Simulation summary

Task: estimate the r2SCAN+rVV10//rev-vdW-DF2 result for eta2-AlCu in C2/m.
Answer: harmonic enthalpy of formation at 298 K -0.234 eV/atom